At the r2SCAN level, neutral Te on the As site in tetragonal As2Sr4Te in #141 (28-atom supercell) shows a mean outward shift of the defect site's first shell of neighbours of 0.189 Å and a largest shift of a host atom of 0.217 Å.

At the PBEsol level, Mg2Rh2Al in P4/mbm shows a lowest optical phonon at the zone centre (negative if imaginary) of 99.03 cm⁻¹.

At the PBEsol+SOC level, neutral Ru on the Ti site in cubic MoRuTaTi in #216 (supercell size: 32 atoms, reference: pure elements) shows a formation energy of 1.2 eV.

According to HSE06+D3(BJ), a neutral Ga monovacancy (site 7 of 8) in monoclinic Ga8S3SeTe4 in #6 (32-atom supercell) has a computed gap between filled and empty levels of 0.000 eV.

At the r2SCAN level, a Pb atom occupying a Ti lattice site in cubic Al2OTi6 in #225 (substituted fraction x = 1/24) shows a substitution energy of 2.8 eV.

At the r2SCAN level, tetragonal AgBr5ClCs2Cu in #107 shows a formation energy of -1.2 eV per atom.

According to HSE06, a neutral In vacancy (site 2 of 3) in BaAg6In6 in C2/m (26-atom cell, from the pure elements) (remark: doubtful: it includes the strain energy of another functional's geometry) has a formation energy of 1.2 eV.

According to LDA, tetragonal FeMn2Si in #139 has a density of states within about 0.4 eV of the Fermi level of 1.053 states/eV per atom, a spin polarisation near the Fermi level of 64.70 % and a largest spin moment on one atom of 2.113 μB.

At the SevenNet-0 (machine-learned potential) level, monoclinic La5NO2S2Se2 in #12 shows a formation energy of -2.5 eV per atom.

According to PBEsol, a neutral Zr monovacancy in rhombohedral Ga3ZnZr2 in #166 (supercell size: 24 atoms, reference: pure elements) has a formation energy of 2.4 eV.

At the PBEsol level, S substituting for O in Rb2In2As2O in C2/m (1 in 4) shows a computed widest gap near the Fermi level of 0.769 eV and a computed gap between filled and empty levels of 0.769 eV.

At the PBEsol level, the (100) surface of Hf2N2Se in Immm (3.6 Å film) shows a surface energy of 1.3 J/m².